Calculated properties

Crystal & Symmetry & System & Functional & Remark & Result \\
\hline
GeSiO$_4$ & P-42$_1$m, No. 113 & neutral Si$_{Ge}$ defect, pure-element reservoirs, 24-atom supercell & GGA-PBEsol & - & formation energy -2.98 eV \\
MoRh2Al & P4/mmm & (110) surface, 4.0 Å film & v2-sregTM & - & work function 4.74 eV \\
Ca$_2$Pt$_3$CuAl$_4$ & P-4m2, No. 115 & neutral V$_{Ca}$ defect, calculated in a cell of 30 atoms & r2SCAN meta-GGA & - & mean outward shift of the defect site's first shell of neighbours -0.025 Å; largest shift of a host atom 0.178 Å \\
orthorhombic GeS & Pnma & Bi substituting for Ge, 1 in 16 & HSE06 hybrid DFT & doubtful: it includes the strain energy of another functional's geometry & substitution energy 1.06 eV \\
LaPt4Pd & P6/mmm & - & r2SCAN meta-GGA & - & bulk modulus 184 GPa \\
V$_3$W$_3$N$_4$ & P4mm, No. 99 & - & PBEsol+DMFT & - & largest lasting moment of a d shell in the paramagnet 0.176 μB; largest instantaneous moment of a d shell 1.745 μB; mass enhancement of the quasiparticles 1.217 \\
TiAl$_7$O$_{12}$ & P1, No. 1 & - & GGA-PBEsol & - & volume 8.6 Å³/atom \\
Sc$_3$NiZn$_2$ & Cmmm, No. 65 & (010) face, d$_{slab}$ = 6.9 Å & MS-PBEl & - & work function 3.86 eV \\
InGa$_3$P$_3$Sb & Pm, No. 6 & neutral V$_{Ga}$ defect (next to 4 P), pure-element reservoirs, 32-atom supercell & r2SCAN meta-GGA & - & formation energy 3.88 eV \\
InAlSe3 & Cc & Ti substituting for In, 1 in 6 & N12 & - & net spin moment of the cell 0.999 μB; largest spin moment on one atom 0.726 μB \\
TaMn$_2$Si & Fm-3m, No. 225 & Zn$_{Si}$ defect, 1-in-8 replacement & r2SCAN meta-GGA & - & density of states within about 0.4 eV of the Fermi level 0.593 states/eV per atom; spin polarisation near the Fermi level -93.95 %; net spin moment of the cell 10 μB; largest spin moment on one atom 1.055 μB \\
MgLa$_2$CoC & P4/mmm, No. 123 & B$_{C}$ defect, 1-in-6 replacement & DFT-LDA & - & substitution energy 0.45 eV \\
RhSeI & P2$_1$/m, No. 11 & nanosheet, 2-layer-thick film & rev-vdW-DF2 & - & cleavage energy 0.28 J/m2 \\
1T-SiTe$_2$ & - & I$_{Te}$ defect, 1-in-36 replacement & mBEEF & doubtful & density of states within about 0.4 eV of the Fermi level 0.306 states/eV per atom \\
TaNb$_2$Mo$_2$Si$_{10}$ & Fmmm, No. 69 & neutral V$_{Nb}$ defect, pure-element reservoirs, 45-atom supercell & r2SCAN+rVV10 & - & formation energy 4.67 eV \\
Co$_5$B$_2$Si & Fmmm, No. 69 & neutral B$_{Si}$ defect, calculated in a cell of 32 atoms & PBEsol+DMFT & - & largest lasting moment of a d shell in the paramagnet 0.420 μB; largest instantaneous moment of a d shell 1.472 μB \\